Q: What does ωB97M-V/SMD//B3LYP-D4 give for the aqueous cleavage of the B-O bond of [B(OH)F2-OSiH3]⁻ (a cluster model of borosilicate glass) by F⁻ (3 extra explicit H2O, [etchant] = 1 M, dissociative mechanism) (remark: this method missed its lab check; continuum solvation is poor at so high a charge)?
A: The contribution of the gas-phase electronic energy to Δ‡G at T = 25 °C is 280.2 kJ mol⁻¹, the continuum solvation contribution to ΔG‡ at 25 °C is -212.5 kJ mol⁻¹, the zero-point vibrational energy (ZPVE) contribution to the Gibbs energy of activation at 25 °C is 9.1 kJ mol⁻¹, the thermal enthalpy term in the activation free energy at 25 °C is -1.8 kJ mol⁻¹ and the contribution of the entropy of activation to ΔG‡ at 25 °C (−TΔS‡) is 55.9 kJ mol⁻¹.